{"compound": "BaAs", "space_group": "P-6m2", "method": "r2SCAN+rVV10", "elastic constant (C11) [GPa]": 68.9, "elastic constant (C12) [GPa]": 41.1, "elastic constant (C13) [GPa]": 14.8, "elastic constant (C33) [GPa]": 53.6, "elastic constant (C44) [GPa]": 17.8}
{"compound": "BaLaAgTe2S", "space_group": "Cmcm", "method": "r2SCAN+rVV10", "mean Bader basin volume (Ag) [Å³]": 21.8, "mean Bader basin volume (Ba) [Å³]": 27.8, "mean Bader basin volume (La) [Å³]": 22.1, "mean Bader basin volume (Te) [Å³]": 42.3, "mean Bader basin volume (S) [Å³]": 28.5}
{"compound": "MoAgZn2", "space_group": "P4/mmm", "method": "r2SCAN", "reflectance (450 nm) [%]": 55, "reflectance (550 nm) [%]": 56, "reflectance (633 nm) [%]": 56, "reflectance (650 nm) [%]": 56}
{"compound": "MnSnSbO6", "space_group": "C2/c", "method": "r2SCAN+U", "nearest neighbours (Sb–O) [Å]": 1.96, "nearest neighbours (Mn–O) [Å]": 1.98, "nearest neighbours (Sn–O) [Å]": 2.01}
{"compound": "MnFe2Ge2", "space_group": "Pmma", "method": "r2SCAN", "resistivity times mean free path along worst axis [×10⁻¹⁶ Ω m²]": 35.9}
{"compound": "BaScIn", "space_group": "P4/nmm", "method": "r2SCAN", "elastic constant (C11) [GPa]": 68.2, "elastic constant (C12) [GPa]": 7.4, "elastic constant (C13) [GPa]": 22.4, "elastic constant (C33) [GPa]": 48.6, "elastic constant (C44) [GPa]": 13.8, "elastic constant (C66) [GPa]": 27.1}
{"compound": "BaLaCu2As2", "space_group": "P-3m1", "method": "r2SCAN", "remark": "metallic, and in good metals electrons carry most of the heat", "electronic thermal conductivity by Wiedemann Franz at 300 K [W/(m K)]": 7.4, "bulk over shear modulus": 1.62, "longitudinal sound speed [km/s]": 4.49, "transverse sound speed [km/s]": 2.62, "mean sound speed [km/s]": 2.90, "Debye temperature [K]": 303, "minimum lattice thermal conductivity [W/(m K)]": 0.66}
{"compound": "Ta6Nb3Te2S3", "space_group": "P21/m", "method": "r2SCAN", "mean Bader basin volume (Ta) [Å³]": 16.8, "mean Bader basin volume (Nb) [Å³]": 14.8, "mean Bader basin volume (Te) [Å³]": 31.8, "mean Bader basin volume (S) [Å³]": 19.2}
{"compound": "YPd2F11", "space_group": "I4/mcm", "method": "r2SCAN shifted to the HSE06 gap", "refractive index at 589 nm (across c)": 1.89, "refractive index at 589 nm (along c)": 1.77}
{"compound": "Au8ZnGa2", "space_group": "P-1", "method": "r2SCAN", "mean Bader basin volume (Au) [Å³]": 19.4, "mean Bader basin volume (Zn) [Å³]": 11.9, "mean Bader basin volume (Ga) [Å³]": 11.9}
{"compound": "SrLaAg3", "space_group": "Cmcm", "method": "r2SCAN", "magnetisation [T]": 0.037, "spin polarisation at Fermi level [%]": 15}
{"compound": "PtAg2Zn3", "space_group": "Cmmm", "method": "r2SCAN", "absorption of a small sphere in water (400 to 700 nm) [μm²/μm³]": 33, "absorption of a small sphere in water (700 to 1350 nm) [μm²/μm³]": 1.3}
{"compound": "Na2YInO4", "space_group": "P2/m", "method": "r2SCAN", "distance to the next valence band [eV]": 0.00}
{"compound": "Zr3PdPt2ZnIn2", "space_group": "Amm2", "method": "r2SCAN", "elastic constant (C11) [GPa]": 183, "elastic constant (C12) [GPa]": 105, "elastic constant (C13) [GPa]": 118, "elastic constant (C22) [GPa]": 235, "elastic constant (C23) [GPa]": 106, "elastic constant (C33) [GPa]": 241}
{"compound": "YAg2Ga", "space_group": "P63/mmc", "method": "r2SCAN", "formation energy [eV per atom]": -0.3}
{"compound": "CuSeO4·H2O", "space_group": "P-1", "method": "r2SCAN+U", "formation energy [eV per atom]": -0.9}
{"compound": "anti-Ruddlesden-Popper Ca4Sb2O", "space_group": "I4/mmm", "method": "r2SCAN+rVV10 shifted to the HSE06 gap", "refractive index at long wavelengths": 2.76, "electronic permittivity": 7.63, "refractive index at 589 nm": 3.24, "birefringence at long wavelengths": 0.089, "birefringence at 589 nm": 0.177, "onset of direct absorption at 1 per μm [eV]": 1.84}
{"compound": "SrCaZnSn", "space_group": "F-43m", "method": "r2SCAN", "elastic constant (C11) [GPa]": 68.4, "elastic constant (C12) [GPa]": 18.4, "elastic constant (C44) [GPa]": 28.9}
{"compound": "Ru2CrSb", "space_group": "Fm-3m", "method": "r2SCAN", "log moment slope with log volume": 0.68, "hydrostatic bulk modulus [GPa]": 215}
{"compound": "Rb3ZnCl6", "space_group": "Cmc21", "method": "r2SCAN+rVV10", "nearest neighbours (Zn–Cl) [Å]": 2.26, "nearest neighbours (Cl–Cl) [Å]": 2.80, "nearest neighbours (Rb–Cl) [Å]": 3.11}
{"compound": "CsNiNbO2F4", "space_group": "C2", "method": "r2SCAN+U shifted to the HSE06 gap", "onset of direct absorption at 1 per μm [eV]": 4.72, "theoretical onset above band gap [eV]": 0.18, "onset of direct absorption at 10 per μm [eV]": 5.28, "direct absorption at 589 nm [per μm]": 0.00, "efficiency of an ideal solar cell 0.5 μm thick by direct absorption [%]": 0.0}
{"compound": "In12Ga4Ir2O15", "space_group": "Pnn2", "method": "r2SCAN", "formation energy [eV per atom]": -1.6}
{"compound": "C17H12N6O3S2", "space_group": "C2/c", "method": "r2SCAN+rVV10", "nearest neighbours (C–H) [Å]": 1.08, "nearest neighbours (C–O) [Å]": 1.20, "nearest neighbours (C–N) [Å]": 1.29, "nearest neighbours (C–S) [Å]": 1.72}
{"compound": "PrP3O9", "space_group": "C2221", "method": "r2SCAN", "distance to the next valence band [eV]": 0.00}
{"compound": "NiInSe2", "space_group": "Cc", "method": "r2SCAN", "band centre from the Fermi level (filled shells, Se 4p) [eV]": -4.42}
{"compound": "Y3Ag4Ge2Si2", "space_group": "Immm", "method": "r2SCAN", "field gradient Vzz (Si) [×10²¹ V/m²]": 3.04, "field gradient's asymmetry (Si)": 0.85}
{"compound": "CoAu2Zn5", "space_group": "I4/mmm", "method": "r2SCAN", "shear modulus [GPa]": 36.8, "Young's modulus [GPa]": 100, "Poisson ratio": 0.37, "density [g/cm³]": 11.3, "hydrostatic bulk modulus [GPa]": 124, "universal anisotropy index": 4.5}
{"compound": "Ti2VNi", "space_group": "P4/mmm", "method": "r2SCAN", "formation energy [eV per atom]": -0.2}
{"compound": "MgPd6In8", "space_group": "R-3", "method": "r2SCAN", "colour CIELAB (L*)": 80, "colour CIELAB (a*)": -1, "colour CIELAB (b*)": 2, "colour CIELAB (C*)": 2}
{"compound": "Zr6RuCu5", "space_group": "Cmmm", "method": "r2SCAN", "magnetisation [T]": 0.13, "spin polarisation at Fermi level [%]": -3}
{"compound": "SrHfPt", "space_group": "P4/nmm", "method": "r2SCAN", "plasma frequency [eV]": 3.50, "rms Fermi velocity [×10⁵ m/s]": 4.15, "resistivity times mean free path [×10⁻¹⁶ Ω m²]": 17.7, "lowest plasma frequency [eV]": 1.57, "highest plasma frequency [eV]": 4.14, "resistivity times mean free path along best axis [×10⁻¹⁶ Ω m²]": 12.6}
{"compound": "K4W2O6S2·3H2O", "space_group": "C2/c", "method": "r2SCAN", "distance to the next valence band [eV]": 0.00}